Computed values

## SrWN3 in C2/m
DFT (r2SCAN) results
rms displacement along one axis at 0 K (Sr): 0.040 Å
rms displacement along one axis at 0 K (W): 0.027 Å
rms displacement along one axis at 0 K (N): 0.056 Å

## TlAu₃Rb₂ in Pmma
HSE06 with spin–orbit coupling results
undoped conductivity over relaxation time (300 K): 55 ×10¹⁸ per Ω m s
undoped conductivity over relaxation time (600 K): 56 ×10¹⁸ per Ω m s
undoped conductivity over relaxation time (900 K): 59 ×10¹⁸ per Ω m s

## PdZnLa₂O₆ in P2₁/c, at 600 K
DFT (r2SCAN) results
frequency below which heat is carried (50%): 51 cm-1
frequency below which heat is carried (90%): 189 cm-1

## lithium zinc germanate (Li₂ZnGeO₄) in Pmn2₁, at 300 K
DFT (r2SCAN) results
median free path (heat carriers): 84 nm
median speed (heat carriers): 3.0 km/s
median lifetime (heat carriers): 25 ps

## pyrochlore Ru₂Ca₂O₇
DFT (r2SCAN) results
mean linear thermal expansion at 300 K: 7.2 ppm/K
mean linear thermal expansion from 300 to 1000 K: 8.6 ppm/K
fully quasi harmonic thermal expansion at 300 K: 7.5 ppm/K
mean Gruneisen parameter at 300 K: 1.32
thermal pressure at 300 K: 3.6 MPa/K
zero point swelling: 0.71 % of volume

## CaSr₂O₃ in Fddd, free carriers (electrons)
r2SCAN with spin–orbit coupling results
Seebeck coefficient at 300 K (doping 1e+18 per cm³): -522 μV/K
Seebeck coefficient at 300 K (doping 1e+19 per cm³): -325 μV/K
Seebeck coefficient at 300 K (doping 1e+20 per cm³): -145 μV/K
Seebeck coefficient at 300 K (doping 1e+21 per cm³): -37 μV/K

## BeCdSe₂ in I4̄2d
DFT (r2SCAN) results
remark: signs depend on the cell's orientation
second-harmonic coefficient (d14): 15.4 pm/V

## Ba₂Cu₇As₆O₂₄ in P1̄, at 600 K
DFT (r2SCAN) results
lattice thermal conductivity (a): 1.4 W/(m K)
lattice thermal conductivity (b): 1.1 W/(m K)
lattice thermal conductivity (c): 1.3 W/(m K)